Computed values

Cs2F6InRb (Fm-3m, cubic)
functional: PBEsol
a: 9.435 Å
theoretical density: 4.588 g/cm³
average nearest-neighbour interatomic distance: 2.391 Å
shortest Rb–neighbor distance in the first coordination shell: 2.634 Å
distance from Rb to its farthest first-shell neighbor: 2.634 Å

AlB4N4P (R3m), -0.75% biaxial strain in the (0001) plane
functional: PBE
a: 2.800 Å
length of lattice vector c: 35.01 Å
theoretical density: 3.296 g/cm³
average nearest-neighbour interatomic distance: 1.627 Å
shortest P–neighbor distance in the first coordination shell: 1.823 Å
distance from P to its farthest first-shell neighbor: 1.976 Å

LiScS2 (P3m1), +1.5% biaxial strain in the (0001) plane
functional: PBE+D3(BJ)
a: 3.986 Å
length of lattice vector c: 17.97 Å
theoretical density: 2.337 g/cm³
average nearest-neighbour interatomic distance: 2.401 Å
shortest S–neighbor distance in the first coordination shell: 2.307 Å
distance from S to its farthest first-shell neighbor: 2.802 Å

Cu3Ni3Sn2 (Pmm2, orthorhombic), +1% biaxial strain in the (001) plane
functional: PBE
a: 4.351 Å
unit cell dimension b: 5.484 Å
length of lattice vector c: 4.626 Å
theoretical density: 9.089 g/cm³
average nearest-neighbour interatomic distance: 2.611 Å
shortest Cu–neighbor distance in the first coordination shell: 2.554 Å

H4NaRb3 (Pmmm, orthorhombic), +0.5% uniaxial strain along [010]
functional: PBE
a: 4.011 Å
unit cell dimension b: 5.867 Å
length of lattice vector c: 8.226 Å
theoretical density: 2.431 g/cm³
average nearest-neighbour interatomic distance: 2.786 Å
shortest Rb–neighbor distance in the first coordination shell: 2.804 Å

O4SnV (Cmmm, orthorhombic)
functional: PBEsol
a: 6.498 Å
unit cell dimension b: 6.530 Å
length of lattice vector c: 3.100 Å
theoretical density: 5.899 g/cm³
average nearest-neighbour interatomic distance: 1.942 Å

Tm4Ni3Ga16 (P4/mmm)
functional: PBE
a: 6.053 Å
length of lattice vector c: 10.94 Å

Ga3AsSb2 (I-4m2), +3% biaxial strain in the (001) plane
functional: PBEsol
a: 4.353 Å
length of lattice vector c: 17.32 Å
theoretical density: 5.339 g/cm³
average nearest-neighbour interatomic distance: 2.595 Å
shortest Ga–neighbor distance in the first coordination shell: 2.541 Å
distance from Ga to its farthest first-shell neighbor: 2.650 Å

Ba3LaNiO6 (R-3c, rhombohedral)
functional: PBE+U
a: 10.40 Å
length of lattice vector c: 11.96 Å

Co2NiPtCu4 (P4mm)
functional: PBE
a: 2.628 Å
length of lattice vector c: 14.12 Å
theoretical density: 10.66 g/cm³
average nearest-neighbour interatomic distance: 2.530 Å

Al4CuRh (P4/mmm, tetragonal), at 2.5 GPa
functional: r2SCAN
a: 4.214 Å
length of lattice vector c: 5.432 Å
theoretical density: 4.724 g/cm³
average nearest-neighbour interatomic distance: 2.506 Å
shortest Rh–neighbor distance in the first coordination shell: 2.508 Å
distance from Rh to its farthest first-shell neighbor: 2.716 Å

NiTe2 (Pa-3, cubic)
functional: PBE+D3(BJ)
a: 6.324 Å
theoretical density: 8.242 g/cm³
average nearest-neighbour interatomic distance: 2.605 Å
closest interatomic contact involving nickel: 2.605 Å
measured: a = 6.374 Å (pyrite, synthesized under high pressure); NiTe2 (melonite, P-3m1): density = 7.575 g/cm³ (X-ray density)